Simulation summary

[r2SCAN+rVV10] fluorinated α-Al2O3(0001) (15.3 bridging F/nm²), surface F atom (bonded to C of the adsorbate; 1.7 Å above the adsorbate-free surface's top heavy atom) beside reacted CH2 (turned into CH2F (with F from the slab, on Al)), surface coverage 0.73 nm⁻² (remark: other products may be lower): distance from surface F to the bonded C atom of the adsorbate = 1.40 Å
[r2SCAN+rVV10] pristine Co(0001), F atom (in CF; bonded to C) of reacted CF2 (split into CF (on Co) and F (on Co)), surface coverage 1.19 nm⁻² (remark: other products may be lower): length of the F–C bond = 1.32 Å, height along the surface normal, measured from the adsorbate-free slab's topmost heavy atom = 2.6 Å